## Zn-Fe compound ZnFe7 in Im-3m, no. 229, well-separated dopants
DFT-PBEsol results
density of states within about 0.4 eV of the Fermi level: 0.795 states/eV per atom
spin polarisation near the Fermi level: 6.98 %
net spin moment of the cell: 31.53 μB
largest spin moment on one atom: 2.281 μB
interaction energy of the pair (negative for attraction): -0.290 eV

## hafnium tantalum niobium carbide Hf2Ta3NbC6 in Pm, no. 6, neutral Hf antisite on the Ta site (Hf_Ta) (site 3 of 3), 24-atom supercell
DFT-PBEsol results
density of states within about 0.4 eV of the Fermi level: 0.269 states/eV per atom

## ZrTiGe2Si2 in F222, no. 22
r²SCAN+SOC results
density of states within about 0.4 eV of the Fermi level: 0.340 states/eV per atom

## WGe2 in I4/mmm
r²SCAN+rVV10 results
density of states within about 0.4 eV of the Fermi level: 0.221 states/eV per atom

## Ni4CuAl5 in P4/m, neutral Al-on-Ni antisite, 30-atom cell
DFT-PBEsol results
density of states within about 0.4 eV of the Fermi level: 0.281 states/eV per atom

## hafnium tantalum tungsten carbide HfTa2W3C6 in Pm, no. 6
DFT-PBEsol results
density of states within about 0.4 eV of the Fermi level: 0.359 states/eV per atom

## Sn2Si3Ge5 in Cm, no. 8, substitutional In impurity at the Sn site (In_Sn) (site 2 of 2), site fraction 1/6
DFT-r2SCAN results
density of states within about 0.4 eV of the Fermi level: 0.091 states/eV per atom

## Nb-Bi compound Nb3Bi in Pm-3n, no. 223
rSCAN results
density of states within about 0.4 eV of the Fermi level: 0.599 states/eV per atom

## rock-salt TiN in Fm-3m, S substituting for N, 25% S
DFT-r2SCAN results
density of states within about 0.4 eV of the Fermi level: 0.565 states/eV per atom

## Ag-Al compound AgAl in P-6m2, no. 187, substitutional Pd impurity at the Ag site (Pd_Ag), 5.56% Pd-doped
DFT-PBE results
density of states within about 0.4 eV of the Fermi level: 0.270 states/eV per atom

## tantalum molybdenum carbide TaMoC2 in P-6m2, no. 187, neutral H interstitial (H_i), 36-atom supercell
DFT (LDA) results
density of states within about 0.4 eV of the Fermi level: 0.480 states/eV per atom

## Ti5MoIr6 in Pm
DFT-PBEsol results
density of states within about 0.4 eV of the Fermi level: 0.727 states/eV per atom

## dhcp Al in P63/mmc, neutral Al interstitial, 36-atom cell
DFT-PBEsol results
density of states within about 0.4 eV of the Fermi level: 0.396 states/eV per atom

## K-Co-In compound KCo2In9 in P6/mmm, no. 191, neutral Co vacancy (V_Co), 24-atom supercell
DFT-r2SCAN results
density of states within about 0.4 eV of the Fermi level: 0.337 states/eV per atom

## Sn4As3P in Pm-3m, no. 221, substitutional Sb impurity at the Sn site (Sb_Sn) (next to 6 As), site fraction 1/16
r²SCAN+D3(BJ)-ATM results
density of states within about 0.4 eV of the Fermi level: 0.318 states/eV per atom

## Ti2Pt3Se10 in P-3m1
PBE+D3(BJ) results
density of states within about 0.4 eV of the Fermi level: 0.305 states/eV per atom